Within DFT-PBEsol, LiAuMn (space group I4mm) (spins up-up-down) is found to have a density of electronic states g(E) within roughly 0.4 eV on either side of the Fermi level of 0.541 states/eV per atom, a DOS spin polarization near E$_F$ of -11.70 %, a largest on-site spin moment of 3.914 Bohr magnetons and a relative total energy (ferromagnetic start = 0) of 54.79 meV per Mn atom.